DFT results

Compound; Symmetry; System; Theory; Remark; Result
orthorhombic SrPd2Bi; Pna2_1; -; PBEsol; -; electronic DOS in a window of about ±0.4 eV centered on the Fermi energy 0.334 states/eV per atom
monoclinic Eu2SO6; C2/c; neutral hydrogen at an interstitial site (H_i), 36-atom host supercell; PBEsol; -; "electronic DOS in a window of about ±0.4 eV centered on the Fermi energy 1.367 states/eV per atom; near-EF spin polarization 100 %; net spin magnetic moment per cell 49 μB; highest spin magnetic moment among all atomic sites 6.155 μB"
tetragonal MgZr3Pd12; P4/mmm; -; r2SCAN; -; electronic DOS in a window of about ±0.4 eV centered on the Fermi energy 0.345 states/eV per atom
orthorhombic Y6Co2Zn; Immm; hafnium substituting for yttrium (HfY) (13-fold site), 1 out of 24; PBEsol; -; electronic DOS in a window of about ±0.4 eV centered on the Fermi energy 0.983 states/eV per atom
Sc3BC3; P4/mmm; -; HSE03; -; electronic DOS in a window of about ±0.4 eV centered on the Fermi energy 0.189 states/eV per atom
famatinite Cu3SbS4; I-42m; -; PBEsol; -; electronic DOS in a window of about ±0.4 eV centered on the Fermi energy 0.324 states/eV per atom
Ra2ScWO6; Fm-3m; Ta substituting for W, 1 in 4; HSE03; -; electronic DOS in a window of about ±0.4 eV centered on the Fermi energy 0.253 states/eV per atom
tetragonal ScPtPd2; P4/mmm; -; PBEsol; -; electronic DOS in a window of about ±0.4 eV centered on the Fermi energy 0.713 states/eV per atom
ThSi2-type YSi2; I41/amd; Pb substituting for Y, 1 in 10; r2SCAN; -; electronic DOS in a window of about ±0.4 eV centered on the Fermi energy 0.402 states/eV per atom
Ti2RuB2; P4/mbm; -; PBEsol; -; electronic DOS in a window of about ±0.4 eV centered on the Fermi energy 0.258 states/eV per atom
monoclinic Pt2Te3; C2/m; bismuth substituting for platinum (BiPt) (next to 6 Te), 1 out of 12; r2SCAN; -; electronic DOS in a window of about ±0.4 eV centered on the Fermi energy 0.366 states/eV per atom
triclinic SrAg2BiF8; P-1; -; r2SCAN; doubtful: the average over energy may be far from the value at the Fermi level itself, and can even change the other way; electronic DOS in a window of about ±0.4 eV centered on the Fermi energy 0.487 states/eV per atom
orthorhombic Ca5Ga2Al; Fmmm; neutral helium at an interstitial site (He_i), 32-atom host supercell; r²SCAN-L; -; electronic DOS in a window of about ±0.4 eV centered on the Fermi energy 0.758 states/eV per atom
Cu2ZnAlTe4; I-42m; neutral Al-on-Cu antisite, 32-atom cell; HSE06; -; electronic DOS in a window of about ±0.4 eV centered on the Fermi energy 0.261 states/eV per atom
CaMnIn5; P4/mmm; neutral In vacancy (11-fold site), 28-atom cell; r2SCAN; -; "electronic DOS in a window of about ±0.4 eV centered on the Fermi energy 0.445 states/eV per atom; near-EF spin polarization -0.71 %; net spin magnetic moment per cell 0.204 μB; highest spin magnetic moment among all atomic sites 4.002 μB"
tetragonal Ti2Cr2Al7Ga5; I-42m; -; PBEsol; -; "electronic DOS in a window of about ±0.4 eV centered on the Fermi energy 0.454 states/eV per atom; near-EF spin polarization 6.55 %; highest spin magnetic moment among all atomic sites 1.775 μB"
orthorhombic Ti5In3; Cmmm; neutral missing indium atom (VIn) (next to 2 In and 10 Ti), 32-atom host supercell; LDA; -; electronic DOS in a window of about ±0.4 eV centered on the Fermi energy 1.287 states/eV per atom
ZrTi3N4; Pmmm; Hf substituting for Ti (site 1 of 2), 1 in 12; LDA; -; electronic DOS in a window of about ±0.4 eV centered on the Fermi energy 0.400 states/eV per atom
orthorhombic ScZnIn2; Cmcm; neutral missing indium atom (VIn), 32-atom host supercell; HSE06; -; electronic DOS in a window of about ±0.4 eV centered on the Fermi energy 0.386 states/eV per atom
Ti6Rh7Al16; Fm-3m; -; HSE06; -; electronic DOS in a window of about ±0.4 eV centered on the Fermi energy 0.413 states/eV per atom
tetragonal CaGeN; P4/nmm; neutral missing germanium atom (VGe), 24-atom host supercell; TPSS; -; electronic DOS in a window of about ±0.4 eV centered on the Fermi energy 0.198 states/eV per atom
trigonal Hf3Zr3C4N2; P-3m1; oxygen substituting for nitrogen (ON), 1 out of 6; PBEsol; -; electronic DOS in a window of about ±0.4 eV centered on the Fermi energy 0.200 states/eV per atom
Heusler-type Mn3Si; -; lithium substituting for silicon (LiSi), 1 out of 8; r2SCAN; doubtful: the cells may be in different spin or electronic states, so their differences needn't come from the stated change; "electronic DOS in a window of about ±0.4 eV centered on the Fermi energy 0.637 states/eV per atom; near-EF spin polarization 34.79 %; net spin magnetic moment per cell 53.72 μB; highest spin magnetic moment among all atomic sites 3.235 μB"
tetragonal La2ScRh4P3; P-4m2; neutral native lanthanum interstitial (La_i), 30-atom host supercell; r2SCAN; -; electronic DOS in a window of about ±0.4 eV centered on the Fermi energy 0.579 states/eV per atom